Computed values

compound	method	remark	energy of the quartet relative to the doublet [kJ/mol]
gaseous TaEt2	ωB97M-V//PBE0-D3(BJ)	-	32.2
gaseous CoCp2	PBE0-D3(BJ)	a ground state's spin is unsure	14.5
gaseous Ir(NH2NH)F5	r2SCAN-D4//ωB97X-D3(BJ)	spin-contaminated; strong spin-orbit coupling is left out	57.3